When an aluminum–beryllium defect pair (AlB–BeB) in h-BN (P6_3/mmc) (at the measured lattice, charge -1, atom: Be with 3 N at 1.55 to 1.62 Å, part of the defect) is calculated with r2SCAN ΔSCF (remark: such values missed their lab check, which had only other elements; functionals differ on Be's initial-state shifts), the initial-state part of the Be 1s shift (relative to Be on B's site at charge -1) is 1.06 eV and the final-state (screening) part of the Be 1s shift (relative to Be on B's site at charge -1) is -0.02 eV.